Within r²SCAN+rVV10 with HSE06 band edges, Li on Zn's site in Mg2ZnTe3 (Cc) (remark: further charges may be stable) is found to have a number of singly occupied orbitals in the 0 charge state of 1 and a number of singly occupied orbitals in the -1 charge state of 0.00.